Simulation summary

YSc2AlN4 (space group Cm) / GGA-PBEsol / incompressibility: 184 GPa